Simulation summary

Compound, Space group, Functional, Remark, Result
HfTiO4, P21212, r2SCAN meta-GGA, -, "rms displacement u_rms of Hf along [100] at T = 298 K 0.059 Å; square root of the b-axis mean-square displacement of Hf at 298 K 0.058 Å; u_rms,∥c(Hf, 298 K) 0.064 Å; rms displacement u_rms of Ti along [100] at T = 298 K 0.073 Å; square root of the b-axis mean-square displacement of Ti at 298 K 0.074 Å; u_rms,∥c(Ti, 298 K) 0.064 Å"
TmTlTe2, #166, r²SCAN+rVV10, -, "u_rms,∥c(Tl, 298 K) 0.148 Å; root-mean-square displacement of thallium perpendicular to the c axis at 298 K 0.156 Å; u_rms,∥c(Tm, 298 K) 0.112 Å; root-mean-square displacement of thulium perpendicular to the c axis at 298 K 0.100 Å; u_rms,∥c(Te, 298 K) 0.106 Å; root-mean-square displacement of tellurium perpendicular to the c axis at 298 K 0.103 Å"
PtMnF6, #148, r²SCAN+U, -, "u_rms,∥c(Mn, 298 K) 0.095 Å; root-mean-square displacement of manganese perpendicular to the c axis at 298 K 0.104 Å; u_rms,∥c(Pt, 298 K) 0.083 Å; root-mean-square displacement of platinum perpendicular to the c axis at 298 K 0.090 Å; u_rms,∥c(F, 298 K) 0.130 Å; root-mean-square displacement of fluorine perpendicular to the c axis at 298 K 0.126 Å"
SnCuF6, #2, r2SCAN meta-GGA, -, "rms displacement u_rms of F along [100] at T = 298 K 0.125 Å; square root of the b-axis mean-square displacement of F at 298 K 0.127 Å; u_rms,∥c(F, 298 K) 0.124 Å"
MnSrO2I, #63, r²SCAN+U, -, "rms displacement u_rms of Sr along [100] at T = 298 K 0.088 Å; square root of the b-axis mean-square displacement of Sr at 298 K 0.111 Å; u_rms,∥c(Sr, 298 K) 0.094 Å; rms displacement u_rms of Mn along [100] at T = 298 K 0.075 Å; square root of the b-axis mean-square displacement of Mn at 298 K 0.132 Å; u_rms,∥c(Mn, 298 K) 0.069 Å"
BaFeTeO6, P312, r²SCAN+U, "Force constants that were fitted to randomly displaced supercells do give a clearly imaginary mode, which these waves may have missed", "u_rms,∥c(Ba, 298 K) 0.085 Å; root-mean-square displacement of barium perpendicular to the c axis at 298 K 0.106 Å; u_rms,∥c(Fe, 298 K) 0.096 Å; root-mean-square displacement of iron perpendicular to the c axis at 298 K 0.072 Å; u_rms,∥c(Te, 298 K) 0.088 Å; root-mean-square displacement of tellurium perpendicular to the c axis at 298 K 0.068 Å"
TiScLa2O6, #14, r²SCAN+U, -, "rms displacement u_rms of Ti along [100] at T = 298 K 0.060 Å; square root of the b-axis mean-square displacement of Ti at 298 K 0.064 Å; u_rms,∥c(Ti, 298 K) 0.062 Å; rms displacement u_rms of O along [100] at T = 298 K 0.082 Å; square root of the b-axis mean-square displacement of O at 298 K 0.091 Å; u_rms,∥c(O, 298 K) 0.087 Å"
CdMgSe2, #7, r²SCAN+rVV10, -, "rms displacement u_rms of Mg along [100] at T = 298 K 0.142 Å; square root of the b-axis mean-square displacement of Mg at 298 K 0.147 Å; u_rms,∥c(Mg, 298 K) 0.136 Å; rms displacement u_rms of Cd along [100] at T = 298 K 0.146 Å; square root of the b-axis mean-square displacement of Cd at 298 K 0.159 Å; u_rms,∥c(Cd, 298 K) 0.145 Å"
petedunnite (CaZnSi2O6), C2/c, r2SCAN meta-GGA, -, "rms displacement u_rms of Ca along [100] at T = 298 K 0.104 Å; square root of the b-axis mean-square displacement of Ca at 298 K 0.078 Å; u_rms,∥c(Ca, 298 K) 0.086 Å; rms displacement u_rms of Zn along [100] at T = 298 K 0.081 Å; square root of the b-axis mean-square displacement of Zn at 298 K 0.080 Å; u_rms,∥c(Zn, 298 K) 0.072 Å"
Cu2Ge(PO4)2(OH)2·4H2O, P21/c, r2SCAN meta-GGA, -, "rms displacement u_rms of O along [100] at T = 298 K 0.106 Å; square root of the b-axis mean-square displacement of O at 298 K 0.124 Å; u_rms,∥c(O, 298 K) 0.112 Å"
ZrCuKS3, #63, r2SCAN meta-GGA, -, "rms displacement u_rms of Zr along [100] at T = 298 K 0.078 Å; square root of the b-axis mean-square displacement of Zr at 298 K 0.106 Å; u_rms,∥c(Zr, 298 K) 0.092 Å; rms displacement u_rms of S along [100] at T = 298 K 0.086 Å; square root of the b-axis mean-square displacement of S at 298 K 0.097 Å; u_rms,∥c(S, 298 K) 0.090 Å"
GaPdLiF6, #163, r2SCAN meta-GGA, -, "u_rms,∥c(F, 298 K) 0.108 Å; root-mean-square displacement of fluorine perpendicular to the c axis at 298 K 0.099 Å"
ν-DyBO3, -, r2SCAN meta-GGA, -, "rms displacement u_rms of O along [100] at T = 298 K 0.084 Å; square root of the b-axis mean-square displacement of O at 298 K 0.081 Å; u_rms,∥c(O, 298 K) 0.081 Å"
SrCu2O3, Cmmm, r2SCAN meta-GGA, -, "rms displacement u_rms of O along [100] at T = 298 K 0.076 Å; square root of the b-axis mean-square displacement of O at 298 K 0.071 Å; u_rms,∥c(O, 298 K) 0.120 Å"
InBiO3, #62, r2SCAN meta-GGA, -, "rms displacement u_rms of O along [100] at T = 298 K 0.095 Å; square root of the b-axis mean-square displacement of O at 298 K 0.105 Å; u_rms,∥c(O, 298 K) 0.090 Å"
CaCoFeF6, P42nm, r²SCAN+U, -, "u_rms,∥c(F, 298 K) 0.103 Å; root-mean-square displacement of fluorine perpendicular to the c axis at 298 K 0.137 Å"